DFT results

When IrN2Sr2 (#139) is calculated with r2SCAN, the resistivity times mean free path along worst axis is 44.1 ×10⁻¹⁶ Ω m².

When IrMg2Sn2 (#12) is calculated with r2SCAN, the resistivity times mean free path along worst axis is 29.5 ×10⁻¹⁶ Ω m².

We ran r2SCAN on AgOsTh2 (#11) and found that its resistivity times mean free path along worst axis is 18.7 ×10⁻¹⁶ Ω m².

When C3Ga3Mo2Nb4 (#15) is calculated with r2SCAN, the resistivity times mean free path along worst axis is 36.0 ×10⁻¹⁶ Ω m².

When InNb2Pd8 (#12) is calculated with r2SCAN, the resistivity times mean free path along worst axis is 26.2 ×10⁻¹⁶ Ω m².

When Ni4S (#114) is calculated with r2SCAN, the resistivity times mean free path along worst axis is 27.8 ×10⁻¹⁶ Ω m².

When Zr6Cu5Zn (Immm) is calculated with r2SCAN, the resistivity times mean free path along worst axis is 18.4 ×10⁻¹⁶ Ω m² and the spin polarisation of current is -44 %.

When GaLa3Rh3 (#63) is calculated with r2SCAN, the resistivity times mean free path along worst axis is 43.0 ×10⁻¹⁶ Ω m².